Simulation summary

InZnSiN3 in Cc, #9 / PET-OMat-S+D3(BJ) (machine-learned potential) / mean atomic volume 12 Å³/atom